| crystal | symmetry | system | theory | formation energy E$_f$ [eV] |
|---|---|---|---|---|
| Ti$_2$Hf$_2$CN$_3$ | Pmm2 | neutral vacancy on the titanium sublattice (next to 2 C and 4 N), vs. pure elements, 32 atoms/cell | GGA-PBE | 4.34 |